Simulation summary

[r2SCAN] (100)-oriented SrThB2O6 surface (space group Pmn2_1), against: GaN: semilocal ionisation energy = 6.94 eV, semilocal electron affinity = 1.77 eV
[r2SCAN+rVV10] (22-3)-oriented ordered Mg0.75Cd0.25Te0.25Se0.75 surface (space group Cm), against: water: semilocal ionisation energy = 6.25 eV, semilocal electron affinity = 3.82 eV
[r2SCAN+rVV10] (100)-oriented UPb2O5 surface (space group P2/c), against: water: semilocal ionisation energy = 5.45 eV, semilocal electron affinity = 3.81 eV
[r2SCAN+rVV10] (001)-oriented Y(O2)(OH)·3H2O surface (space group P2_1/m) (remark: about 1.0 eV more on a face of like energy): semilocal ionisation energy = 5.57 eV, semilocal electron affinity = 1.26 eV
[r2SCAN+rVV10] (001)-oriented TiCu2BaS4 surface (space group P222_1): semilocal ionisation energy = 2.70 eV, semilocal electron affinity = 1.22 eV
[r2SCAN+rVV10] (001)-oriented ScInNH2S2Cl surface (space group P2_1/m): semilocal ionisation energy = 6.50 eV, semilocal electron affinity = 4.62 eV
[r2SCAN+rVV10] (0001)-oriented BaNa2O2 surface (space group P-3m1) (remark: about 0.4 eV more on a face of like energy): semilocal ionisation energy = 2.94 eV, semilocal electron affinity = -0.42 eV
[r2SCAN+rVV10] NbVO5 (space group Pnma), (100) surface: semilocal ionisation energy = 8.68 eV, semilocal electron affinity = 6.35 eV
[r2SCAN+rVV10] (001)-oriented MoTiCrO8 surface (space group P2_1/m): semilocal ionisation energy = 8.90 eV, semilocal electron affinity = 6.78 eV
[r2SCAN] (01-12)-oriented Mo2Ra3O9 surface (space group R-3c), against: GaAs: semilocal ionisation energy = 5.93 eV, semilocal electron affinity = 2.69 eV
[r2SCAN+rVV10] (110)-oriented Al12SrSb6Se10 surface (space group I-43m) (remark: from the mean of two faces 0.5 eV apart): semilocal ionisation energy = 5.48 eV, semilocal electron affinity = 3.68 eV
[r2SCAN+rVV10] Mg3WN4 (space group Pmn21), (010) surface: semilocal ionisation energy = 5.17 eV, semilocal electron affinity = 1.05 eV
[r2SCAN+rVV10] CrTi4O11 (space group P21/m), (100) surface: semilocal ionisation energy = 8.36 eV, semilocal electron affinity = 7.14 eV
[r2SCAN] (010)-oriented Hf3AlLaSr5Ge2O18 surface (space group Cm), against: GaN (remark: a learned potential puts a cut that couldn't be used 0.20 J/m² lower): semilocal ionisation energy = 6.73 eV, semilocal electron affinity = 1.85 eV
[r2SCAN+rVV10] (01-12)-oriented NiZnF6 surface (space group R-3): semilocal ionisation energy = 10.21 eV, semilocal electron affinity = 8.31 eV
[r2SCAN+rVV10] (100)-oriented BaH2S4 surface (space group P2_1): semilocal ionisation energy = 4.64 eV, semilocal electron affinity = 2.64 eV
[r2SCAN+rVV10] (001)-oriented Ge7Se12Cl4 surface (space group P-4): semilocal ionisation energy = 6.72 eV, semilocal electron affinity = 4.63 eV
[r2SCAN+rVV10] (001)-oriented VCu2CsS4 surface (space group P222_1): semilocal ionisation energy = 2.64 eV, semilocal electron affinity = 1.47 eV
[r2SCAN+rVV10] LiInTe2 (space group I-42d), (110) surface, atoms: as cut, against: water: semilocal ionisation energy = 5.23 eV, semilocal electron affinity = 3.15 eV
[r2SCAN] (001)-oriented LaScB2O6 surface (space group P2_1), against: SiC (remark: about 0.7 eV more on a face of like energy): semilocal ionisation energy = 6.81 eV, semilocal electron affinity = 1.97 eV
[r2SCAN+rVV10] Ga(OH)2F (space group P212121), (100) surface, against: InP (remark: about 0.6 eV more on a face of like energy): semilocal ionisation energy = 8.55 eV, semilocal electron affinity = 3.79 eV
[r2SCAN+rVV10] (100)-oriented ordered Mg0.5Zn0.5As surface (space group Pca2_1), against: TiO2 (remark: about 0.6 eV more on a face of like energy): semilocal ionisation energy = 4.51 eV, semilocal electron affinity = 3.81 eV
[r2SCAN+rVV10] LiI (lithium iodide) (space group Fm-3m), (100) slab, against: Si: semilocal ionisation energy = 6.15 eV, semilocal electron affinity = 1.20 eV [measured: LiI (Fm-3m): ionisation energy 7.3 eV (photoemission threshold), electron affinity 1.4 eV]
[r2SCAN] CaTa2O6 (calcium metatantalate) (space group Pbcn), (100) slab, against: InP: semilocal ionisation energy = 4.07 eV, semilocal electron affinity = -0.82 eV